Crystal & Space group & Theory & Remark & Energy of mixing ΔE$_{mix}$ (reference states: Pd$_{2}$AgSn$_{4}$ and Pd$_{2}$CuSn$_{4}$, both in space group R$\bar{3}$m) [meV atom⁻¹] \\
\hline
Pd$_{4}$CuAgSn$_{8}$ & C2/m & r2SCAN & doubtful: it includes the strain energy of another functional's geometry & 6.529 \\